First-principles data

Formula; Space group; System; Method; Result
Co₂SiGe₂; P3̄m1, no. 164; at the lattice parameters of Co₂GaGe₂; r2SCAN meta-GGA; lowest optical phonon at the zone centre (negative if imaginary) 102.1 cm⁻¹
Cu₂ZnSnSe₄; I4̄2m, no. 121; biaxial ε_∥ = -2%, (110) plane; PET-OMAD-S (machine-learned potential); lowest optical phonon at the zone centre (negative if imaginary) 54.39 cm⁻¹
HfRuIrAl; F-43m; +2% uniaxial strain along [111], other dimensions held; MACE-MPA-0 (machine-learned potential); lowest optical phonon at the zone centre (negative if imaginary) 146.2 cm⁻¹
Zn₅S₂Se₃; Imm2, no. 44; -; DFT (PBEsol); lowest optical phonon at the zone centre (negative if imaginary) 54.64 cm⁻¹
Th₂NAsO; P3m1, no. 156; biaxial ε_∥ = +0.5%, (0001) plane; DFT (PBEsol); lowest optical phonon at the zone centre (negative if imaginary) 92.61 cm⁻¹
Cs₂OsO₂F₄; C2/m, no. 12; -1.2% strain applied along the [001] axis; DFT (PBEsol); lowest optical phonon at the zone centre (negative if imaginary) 52.48 cm⁻¹
MgCdHg₃S₅; R3m, no. 160; biaxial ε_∥ = -4.5%, (101̄0) plane; r2SCAN meta-GGA; lowest optical phonon at the zone centre (negative if imaginary) 13.14 cm⁻¹
In₂Al₂N₃As; Cm, no. 8; at the lattice parameters of In₂Al₂N₃P; r2SCAN meta-GGA; lowest optical phonon at the zone centre (negative if imaginary) 81.72 cm⁻¹
Ga₇AlS₈; P3m1, no. 156; -1% strain applied along the [112̄0] axis; PET-MAD-S 1.6+D3(BJ) (machine-learned potential); lowest optical phonon at the zone centre (negative if imaginary) 14.36 cm⁻¹
Ti2InP; P63/mmc; -; HSE06 hybrid DFT; lowest optical phonon at the zone centre (negative if imaginary) 65.00 cm⁻¹
FeNi₂Te₄; C2/m, no. 12; biaxial ε_∥ = +3%, (001) plane; DFT (PBEsol); lowest optical phonon at the zone centre (negative if imaginary) 51.96 cm⁻¹
Ca₃PI₃; Pm, no. 6; at the lattice parameters of Cd₃PI₃; DFT (PBEsol); lowest optical phonon at the zone centre (negative if imaginary) 32.65 cm⁻¹
KAlSbH; R3m, no. 160; biaxial ε_∥ = +1%, (0001) plane; DFT (PBEsol); "lowest optical phonon at the zone centre (negative if imaginary) 82.89 cm⁻¹; mean electronic relative permittivity 7.139; long-wavelength refractive index (mean over directions) 2.672; birefringence (extraordinary less ordinary index) -0.733"
monoclinic wolframite ScNbO₄; -; -; r2SCAN meta-GGA; "lowest optical phonon at the zone centre (negative if imaginary) 140.1 cm⁻¹; mean lattice thermal conductivity at 300 K 8.212 W/(m K); mean lattice thermal conductivity at 300 K with a single isotope of each element 8.216 W/(m K)"
AgIn₂PSe₂; I4̄m2, no. 119; biaxial ε_∥ = +1%, (001) plane; optPBE-vdW; lowest optical phonon at the zone centre (negative if imaginary) 26.43 cm⁻¹
CaRu₂Ge₂; I4/mmm, no. 139; -; DFT (PBEsol); "lowest optical phonon at the zone centre (negative if imaginary) 117.8 cm⁻¹; resistivity from phonons at 300 K (in the basal plane) 23.89 μΩ cm; resistivity from phonons at 300 K (along c) 53.84 μΩ cm; electron-phonon coupling constant λ 0.264; electrons' mean free path at 300 K 7.312 nm"